Calculations on monoclinic PdNi₃Ge₂Si₂ (Pm, no. 6) with DFT-PBEsol yield a density of states within about 0.2 eV of the Fermi level of 0.300 states/eV per atom.